compound  space group  case  method  remark  result
C at the Se site of a free-standing 2H-phase Janus WSSe monolayer  -  -  HSE06 hybrid DFT  such sites, shapes and spins missed their lab check  spin magnetic moment per supercell, charge state -2 0.0 Bohr magnetons; nearest-neighbor C–W distance in charge state -2 2.02 angstrom; q_Bader(C), charge state -2 -1.21 e
Co(0001) with adsorbed CH₂CCH  -  -  RPBE//rev-vdW-DF2  the same calculation in rev-vdW-DF2 missed its lab check  formation energy referenced to gas-phase CH₄ and H₂ 3.97 eV
reaction Ru(dmbd)(CO)3(g) + 6 Al(CH3)3(g) → RuAl6(s) + dmbd(g) + 3 CO(g) + 18 CH3(g)  -  dmbd: 2,3-dimethylbutadiene  RPBE//rev-vdW-DF2  this method missed its lab check, putting depositions too far uphill  electronic energy of reaction 30.32 eV; free energy of reaction, ΔG_r, at 200 °C and a partial pressure of 1 bar for each gas 19.09 eV; free energy of reaction, ΔG_r, at 300 °C and a partial pressure of 1 bar for each gas 17.10 eV; free energy of reaction, ΔG_r, at 400 °C and a partial pressure of 1 bar for each gas 15.14 eV
P-doped silica glass (PSG, atomic P/Si = 1/8, Si₃₂P₄O₇₄ supercell)  -  reaction Si-O + HF → Si-F + H-O of one molecule with one Si-O bond, at one 1.63 Å bond picked for a low transition state, with the attacked Si bonded to 4 O, and the leaving O to 2 Si at an angle of 127° to the bond  r2SCAN+rVV10  the glass is a bond-switching model  ZPE correction to the energy of the unreacted molecule next to the bond (relative to the free gas and bare glass) 0.07 eV; change in zero-point energy from the isolated gas molecule and empty glass to the transition state -0.02 eV; ZPE(products) − ZPE(free reactant molecule) − ZPE(empty glass) 0.10 eV
cleavage of the Si–O bond in Si(CH₃)(OH)₂-OSi(OH)₃, a molecular model of low-k organosilicate glass, by aqueous HF  -  3 further explicit waters, etchant at 1 mol/L, associative path  ωB97M-V/SMD//B3LYP-D4  this method missed its lab check  ΔG‡ at 25 °C (maximum rise in G from the reactants or any prior minimum) 75.2 kJ mol⁻¹; log10(k_Eyring/s⁻¹) per bond at 25 °C with 1 mol/L etchant -0.4; log10 of the bimolecular Eyring rate constant per bond (L mol⁻¹ s⁻¹, 25 °C, dilute limit) -0.4
dipolar dissociation (DD) channel e⁻ + IrF₂(NH₂) → F⁻ + [IrF(NH₂)]⁺ + e⁻ (gas phase)  -  -  r2SCAN-D4//ωB97X-D3(BJ)  not checked against measurements  thermochemical threshold at 0 K 9.69 eV
4H-SiC  -  v_Si–F_C center, on the hexagonal site of C and the quasi-cubic site of Si, net spin 1 μB at charge 0 and 0 μB at charge -1  DD-r2SCAN  such barriers missed their lab check, and real ones can be far lower  classical barrier for electron capture at charge state 0 (configuration-coordinate diagram) 0.45 eV; Marcus barrier height for electron trapping at the defect with charge 0 0.49 eV; Marcus hole-capture barrier, q = -1 2.05 eV
Si(100)-p(2×2) (clean, buckled dimers)  -  surface Si atom (bonded to 3 Si; 0.7 Å below the surface's top heavy atom; one of 4 alike)  r2SCAN on r2SCAN+rVV10 geometries  -  atoms-in-molecules (AIM) charge on Si in the ground state -0.29 e
amorphous ternary oxide containing indium and gallium in a mole ratio of 1 to 5  -  Ga atom (bonded to 5 O; 4.00 Å from the defect) at an O vacancy holding one H (charge -1; as H on metal; the missing O was bonded to 3 Ga; nearest metals Ga at 1.6 Å, In at 1.8 Å, Ga at 2.1 Å, Ga at 3.1 Å and Ga at 3.4 Å)  LAK on r2SCAN geometries  such values missed their lab check; a learned potential made the glass; metals trap two of the electrons, and in HSE06 such forms are almost never as stable as charge +1; the sign means little, as η is near 1  ⁷¹Ga quadrupole coupling constant (C_Q) -12.4 MHz
reaction AsH₂(NH₂)(g) + e⁻ → AsH₂⁻(g) + NH₂(g)  -  -  PBE0-D3(BJ)//ωB97X-D3(BJ)  not checked against measurements  thermochemical threshold at 0 K 1.47 eV
non-crystalline SiO₂ with 4.1 surface OH groups per square nanometer  -  reaction O-H* + HfCp(NMe2)3 → O-Hf(C5H5)(NMe2)2* + HNMe2 (HfCp(NMe2)3 = (cyclopentadienyl)tris(dimethylamido)hafnium) at a full inhibitor layer of butanoic acid (bound by nPrCOOH + OH* → C4H7O2* + H2O; 3.4 per nm²), 1.45 nm² cell, gas at 10 Pa  transition-state theory on HSE06-D3(BJ)//r2SCAN+rVV10  not checked against measurements; from a constrained structure, not a true saddle; one patch of a glass that a learned potential made; the separated products may be too high; the slab has a lower form; with estimated vibrations  log10 of the site-normalised net rate (s⁻¹) at 150 °C, parallel reactions not considered -12.5; log10 of the site-normalised net rate (s⁻¹) at 250 °C, parallel reactions not considered -11.1; log10 of the site-normalised net rate (s⁻¹) at 350 °C, parallel reactions not considered -10.1
PdSi  No. 62  [100](010) slip, between atomic planes 1.72 Å apart, axes b < a < c  r2SCAN meta-GGA  -  modulus of the Burgers vector for this slip 5.583 angstrom
O₃ on the bare aluminum (111) surface  -  coverage 0.91 per nm², intact  r2SCAN+rVV10  a lower site may have been missed; at best metastable, as a reacted form is lower in r2SCAN+rVV10  shortest bond from adsorbate O to surface Al 1.83 angstrom; largest change in O–O bond distance upon adsorption 0.209 angstrom
aqueous cleavage of the Si-Si bond of Si(OSiH3)3-SiH3 (a cluster model of silicon under its native oxide) by F⁻  -  3 further explicit waters, etchant at 1 mol/L, associative path  ωB97M-V/SMD//B3LYP-D4  this method missed its lab check; the change with temperature is unreliable  ΔG‡ at 80 °C (maximum rise in G from the reactants or any prior minimum) 75.9 kJ mol⁻¹; log10(k_Eyring/s⁻¹) per bond at 80 °C with 1 mol/L etchant 1.6
amorphous InGaZnO4 of low density (5.24 g/cm³)  -  O atom (bonded to 1 Ga and 2 Zn; 3.02 Å from the defect) at an O vacancy holding two H (charge 0; as two H on metals; the missing O was bonded to 2 Ga and 1 Zn; nearest metals Ga at 1.7 Å, Ga at 1.9 Å, Zn at 3.4 Å, In at 3.9 Å and Ga at 4.1 Å)  r2SCAN meta-GGA  not checked against measurements; a learned potential made the glass; with the core hole its sign may differ  initial-state chemical shift of the O 1s binding energy from its mean in the defect-free film -0.09 eV; initial-state O 1s core-level binding energy shift relative to the same atom in the defect-free structure 0.05 eV
rhombohedral YOF  No. 166  point defect Ti_Y  r2SCAN with HSE06 band edges  such peaks were too low in GaN; this method missed its lab check on levels  luminescence band maximum for radiative capture of a hole by the defect with charge 0 2.88 eV
H interstitial near the amorphous Al₂O₃/amorphous InGaZnO₄ interface  -  4.7 Å into the amorphous InGaZnO4 from interface 1, bonded to 1 O at charge +1, bonded to 1 In + 1 Zn at charge -1  r2SCAN meta-GGA  one site in one model; shallow levels aren't counted; includes a wider rearrangement of the stack  Fermi-level-independent charge state in the band gap of amorphous InGaZnO₄ 1 e
Ti2N  P42/mnm  Ru migration by the vacancy mechanism, on Ti's site, paired with a vacancy of Ti, rich limits set by the pure elements or spontaneous vacancies, ignoring other compounds  optB86b-vdW on r2SCAN geometries  the same calculation in r2SCAN missed its lab check; diffusion in real samples may be far faster  activation energy of diffusion with equilibrium vacancies, Ti-rich 6.22 eV; activation energy of diffusion with equilibrium vacancies, N-rich 4.04 eV
the gas-phase dissociative ionization e⁻ + AgCl(CO) → Ag(CO) + Cl⁺ + 2 e⁻  -  -  ωB97M-V//ωB97X-D3(BJ)  not checked against measurements  thermochemical threshold at 0 K 17.26 eV
MgO  No. 225  point defect Ni_Mg, neutral, 2 unpaired electrons, 1e20 defects/cm³  HSE06 (partly with r2SCAN force constants) + T-matrix and Boltzmann transport  the same calculation in r2SCAN missed its lab check; leaves out scattering by the defect's spin or reorientation  phononic thermal conductivity k_ph at 200 K 71.8 W/m-K; phononic thermal conductivity k_ph at 400 K 35.1 W/m-K; phononic thermal conductivity k_ph at 600 K 22.5 W/m-K
polar Pca2₁ phase of Hf₀.₅Zr₀.₅O₂ with 6.25 cat.% Ge  -  (001) film at +1% biaxial strain, one quasi-random Hf15Zr15Ge2O64 cell, single domain, axis 1 the long one and 3 along the polarization as counted from fluorite  r2SCAN meta-GGA  not checked against measurements  piezoelectric coefficient e33 -2.17 C/m2; piezoelectric coefficient e31 -3.46 C/m2; piezoelectric coefficient e32 -1.88 C/m2; piezoelectric coefficient e15 -0.68 C/m2; piezoelectric coefficient e24 0.68 C/m2
monoclinic HfO₂  -  point defect Oᵢ, net spin 1 μB at charge +1 and 0 μB at charge 0  DD-r2SCAN  such values missed their lab check  vertical luminescence energy for conduction-band electron capture, initial defect charge +1 3.39 eV
a 5-layer stack of BN in Ab Bc Ab Bc Ab stacking  -  sites lettered from the bottom, anions in capitals  DFT-LDA  not checked against measurements  in-plane lattice parameter a constrained to the monolayer value 2.489 angstrom; potential step ΔV (upper minus lower vacuum) 0.0 mV; 2D electric polarization along the upward surface normal 0.000 pC/m
polar o-phase HfO₂ with Ce replacing 6.25% of the cations plane by plane, in adjacent cation planes normal to its b axis  -  stress-free, Hf30Ce2O64 cell, uniform polarization reversal with the polar and spacer layers swapping roles  HSE06 on r2SCAN+rVV10 geometries  not checked against measurements; may be too low, as this method's own top may lie elsewhere; another path to the same state is lower  ferroelectric switching barrier 43.1 meV per formula unit
ZnCaGe  No. 194  r2SCAN structure  r2SCAN+SOC + Boltzmann transport with a constant mean free path  the same calculation in r2SCAN missed its lab check; the mean Hall coefficient's sign depends on the scattering that is assumed  normal Hall coefficient at 295 K (low field along a, negative for n-type conduction) -113 ×10⁻¹⁰ m³/C; 295 K low-field ordinary Hall coefficient (B along c, electrons negative, holes positive) 94.5 ×10⁻¹⁰ m³/C; orientationally averaged weak-field ordinary Hall coefficient at 295 K -43.5 ×10⁻¹⁰ m³/C
β-Ga2O3  C2/m  C on O's site next to Cl on O's site, in its lowest form at each charge  DD-r2SCAN  not checked against measurements  minimum principal component of the elastic dipole tensor, charge state -1, Fermi level at the valence band maximum (positive for expansion) 24.2 eV; second-largest principal value of the elastic dipole tensor P_ij at q = -1 with the Fermi level at the valence band edge (positive sign for expansion) 24.6 eV; largest principal value of the elastic dipole tensor in charge state -1 with the Fermi level at the VBM (positive for lattice expansion) 25.1 eV
gas-phase abstraction Ru(CH2CHCHCH2)(PhEt) + OH → Ru(cyclo[C(CH2CH2)CHCHCHCHCH])(CH2CHCHCH2) + H2O  -  PhEt: ethylbenzene  PW6B95-D3(BJ)//ωB97X-D3(BJ)  the same calculation in ωB97M-V missed its lab check on transition metals' reaction enthalpies  Δ_rH(298 K) -68.0 kJ mol⁻¹
freestanding GaN thin film with (0001) orientation and 4 cation layers derived from the wurtzite structure (P63mc)  -  2×2 cell, with 3 × (OH⁻ added on the positive face and H⁺ added on the negative face) per 35 Å² cell  r2SCAN on r2SCAN+rVV10 geometries  not checked against measurements; sensitive to the arrangement of H  vacuum level difference between the polar faces (positive minus negative) 0.70 eV
otherwise clean Ge (001)-2×1 surface with +1.5% in-plane lattice strain  -  reaction SiH2* → SiH* + H* (decomposition of an adsorbed fragment; the group's H moves to a surface Ge atom that is bonded to its site) bridging neighbouring atoms of two dimers in one row (Ge and Ge), 2.64 nm² cell  r2SCAN+rVV10  a state with two lone dangling bonds may have a lower, spin-polarized form  H–Ge distance for the bond formed in the reaction, in the product 1.54 angstrom
the aqueous equilibrium [Sc(H2O)7]³⁺ + Cl⁻ ⇌ [ScCl(H2O)7]²⁺  -  -  r2SCAN-D4/SMD//B3LYP-D4 with 12 explicit outer waters  the same calculation in ωB97M-V/SMD missed its lab check; the method's mean absolute error on like measurements is 1.9 log units  log10 of the association constant at 25 °C -4.8
MoP  No. 187  unsupported nanowire of diameter 0.59 nm with its axis along [0001], made, 6 atoms per repeat, as Mo3P3, 300 K, current along the wire  RPBE on rescaled r2SCAN geometries  not checked against measurements; very sensitive to the Fermi level  ballistic conductance G with a rigid -0.2 eV shift of the Fermi level 1.00 G₀; ballistic conductance G with a rigid -0.1 eV shift of the Fermi level 1.00 G₀; ballistic conductance G with a rigid +0.1 eV shift of the Fermi level 2.15 G₀; ballistic conductance G with a rigid +0.2 eV shift of the Fermi level 2.32 G₀
2H-WS₂ (space group P63/mmc) with As replacing 2.08% of the S atoms (7.7×10²⁰ cm⁻³)  -  bulk layered crystal, periodic array of neutral dopants, at the undoped r2SCAN+rVV10 lattice, no spin-orbit coupling  HSE06 on r2SCAN+rVV10 geometries  this method missed its lab check  calculated E_g(doped) − E_g(undoped), taken between host-like band edges -0.096 eV